DFT results

PBE0-D3(BJ)//ωB97X-D3(BJ) gives the reaction GeH<sub>2</sub>Cl<sub>2</sub>(g) + e⁻ → GeHCl<sub>2</sub>⁻(g) + H(g) (remark: not checked against measurements) a thermochemical threshold energy at 0 K of 0.34 eV. B2GP-PLYP-D3(BJ)//ωB97X-D3(BJ) gives GeClI<sub>2</sub>⁺ formation from gas-phase GeCl<sub>2</sub>I<sub>2</sub> (e⁻ + GeCl<sub>2</sub>I<sub>2</sub> → GeClI<sub>2</sub>⁺ + Cl + 2e⁻) (remark: not checked against measurements) a thermochemical threshold energy at 0 K of 11.33 eV. B2GP-PLYP-D3(BJ)//ωB97X-D3(BJ) predicts that the gas-phase dissociative electron attachment e⁻ + GeMe(NH2)3 → GeMe(NH2)2⁻ + NH2 (remark: not checked against measurements) has a thermochemical threshold energy at 0 K of 2.41 eV. ωB97M-V//ωB97X-D3(BJ) predicts that dissociative electron capture by gaseous HONO to give NO<sub>2</sub> + H⁻ (parent molecule: nitrous acid) (remark: not checked against measurements) has a thermochemical threshold energy at 0 K of 2.59 eV.